Calculated properties

| Crystal | Symmetry | System | Theory | Result |
|---|---|---|---|---|
| tetragonal barium copper silicide (BaCu3Si) | P4/nmm | - | PBEsol | mean density of states in a window of roughly ±0.4 eV centred on EF 0.473 states/eV per atom |
| MnFe3 | P4/mmm | - | LDA | mean density of states in a window of roughly ±0.4 eV centred on EF 1.255 states/eV per atom; near-EF spin polarization 35.46 %; largest local magnetic moment (spin contribution) 2.231 Bohr magnetons |
| orthorhombic hafnium zirconium cadmium carbide (HfZrCdC) | Amm2 | (1,1) superlattice | PBEsol | mean density of states in a window of roughly ±0.4 eV centred on EF 0.415 states/eV per atom |
| TaIr2 | Cmmm | - | r2SCAN | mean density of states in a window of roughly ±0.4 eV centred on EF 0.460 states/eV per atom |